Simulation summary

Al$_4$O$_{20}$Zn$_{15}$ [I$\bar{4}$] was studied in r2SCAN meta-GGA, where its calculated energy gap equals 0.00 eV. PaOs3B [P-6m2] was studied in r2SCAN+rVV10, where its heat of formation equals -0.13 eV atom⁻¹.